Compound	Symmetry	Case	Functional	Remark	Result	experimental value
monoclinic Co₄HfZrSi₄	C2/m, no. 12	(0 1 0)-oriented surface, 5.6 Å slab	DFT (PBE)	-	surface energy 2.54 J/m2	-
beta-nickel(II) sulfide	-	neutral nickel-on-sulfur antisite defect (Ni_S), calculated in a cell of 30 atoms	DFT (PBEsol)	-	density of states within about 0.4 eV of the Fermi energy 0.587 states/eV per atom	-
orthorhombic TiGeSi	Fdd2, no. 43	-	DFT (PBEsol)	-	density of states within about 0.4 eV of the Fermi energy 0.358 states/eV per atom	-
NbC	P63/mmc	(0001) surface, 11.1 Å film	revPBE	doubtful: it includes the strain energy of another functional's geometry	surface energy 1.64 J/m2	NbC (Fm-3m): mean surface energy = 2.35 J/m²
rhombohedral Cd₄S₃Te	R-3m, no. 166	indium substitutional on cadmium (In_Cd) (next to 6 S), substitution level 1/16	MACE-MPA-0 (machine-learned potential)	-	substitution energy E_sub 0.05 eV	-
monoclinic Sn₂GeSiO₈	P2/m, no. 10	-	rigid-ion Morse (force field)	-	bulk modulus B 253 GPa	-
Ru2RhPt	Pmm2	-	DFT (PBEsol)	-	density of states within about 0.4 eV of the Fermi energy 1.261 states/eV per atom; Voigt–Reuss–Hill shear modulus 126.1 GPa; E_VRH 334.5 GPa; νH 0.326	-
HfTaMoNb2C5	Imm2	-	PW91	-	atomic volume 11.4 Å³/atom	-
Hf2NbN3	Immm	(001) surface, 14.2 Å film	revPBE	-	work function 2.84 eV	-
TaV2NbO10	Amm2	-	hybrid DFT (HSE06)	doubtful: it includes the strain energy of another functional's geometry	enthalpy of mixing ΔH_mix from the Amm2 end members Ta₃NbO₁₀ and V₃NbO₁₀ 17.90 meV/atom	-
tetragonal SnGe₄	I-4m2, no. 119	-	AM05	-	density of states within about 0.4 eV of the Fermi energy 0.078 states/eV per atom	-
hexagonal LaPd₂Zn	P6₃/mmc, no. 194	(10-10)-oriented surface, 11.4 Å slab	DFT (r2SCAN)	-	calculated energy band gap 0.00 eV	-